Compound & Symmetry & Case & Theory & Remark & Result \\
\hline
Sb$_{6}$Se$_{3}$Te & Pm & - & WC & - & N(E) within ~0.2 eV of E$_{F}$ 0.447 states/eV per atom \\
Hf$_{4}$S$_{10}$Zr & C2/m & - & r2SCAN+D3(BJ) & doubtful & average electron effective mass 0.65 m_0 \\
HfSSe$_{5}$V$_{2}$ & P3m1 & - & DFT (LDA) & - & N(E) within ~0.2 eV of E$_{F}$ 0.650 states/eV per atom; spin polarization near the Fermi level 23.93 %; maximum local spin moment 1.006 μ_B \\
Hf$_{2}$NSc & P6$_{3}$/mmc & - & PET-OMat-S (machine-learned potential) & - & C$_{44}$ 44.64 GPa; Voigt-Reuss-Hill Poisson ratio ν$_{VRH}$ 0.262; longitudinal wave speed c$_{L}$ in a polycrystal 4.496 km/s; v$_{t}$ (polycrystal) 2.552 km/s; Θ$_{D}$ (elastic) 323.6 K \\
AsHgP & C2 & ε = -3.6% along [010], all other strain components zero & DFT-PBEsol & doubtful & energy difference ΔE with respect to the unstrained lattice 10.99 meV/atom \\
AgCoTi$_{2}$ & I4/mmm & - & DFT-r2SCAN & doubtful & N(E) within ~0.2 eV of E$_{F}$ 0.900 states/eV per atom; spin polarization near the Fermi level 0.09 %; Hill shear modulus 44.51 GPa; Young's modulus (Voigt–Reuss–Hill average) 118.4 GPa; C$_{11}$ 147.3 GPa; C$_{12}$ 83.09 GPa \\
GaInO$_{6}$Sc$_{2}$ & R3 & +0.75% axial strain in the [11-20] direction & DFT-r2SCAN & doubtful & hole effective mass (harmonic mean over directions) 2.043 m_0 \\
AuCoGa$_{2}$La & P4/nmm & - & DFT-PBEsol & - & enthalpy of formation -0.54 eV per atom \\
Cr$_{2}$Ge$_{2}$Sc & I4/mmm & - & DFT-PBEsol & - & atomic volume 15.6 Å³ per atom \\
Ga$_{2}$La$_{5}$Sn & I4/mcm & - & DFT-r2SCAN & - & N(E) within ~0.4 eV of E$_{F}$ 0.973 states/eV per atom \\
MoNi$_{5}$ & P-62m & - & WC & doubtful: it includes the strain energy of another functional's geometry & enthalpy of formation -0.07 eV per atom \\
Al$_{4}$As$_{3}$Sb & I-42m & - & r2SCAN+rVV10 & - & hole effective mass (harmonic mean over directions) 0.246 m_0; median photon energy hν for optical transitions 4.541 eV \\